hydroxylated monoclinic HfO2(001), with 7.6 bridging OH per nm², N atom (in C9H24HfN3; bonded to 2 C and Hf, and to Hf of the surface) of the adsorbed product of the step O-H* + Hf(NEtMe)4 → O-Hf(NEtMe)3* + HNEtMe, coverage 0.95 per nm²; r²SCAN+rVV10 (remark: the product may have lower forms); smallest bond length d(N–C): 1.47 angstrom; maximum bond distance r_max(N–C): 1.49 angstrom; N-Hf bond distance: 2.19 angstrom; bond length between adsorbate N and surface Hf: 2.44 angstrom; height above the topmost non-hydrogen atom of the adsorbate-free surface: 1.3 angstrom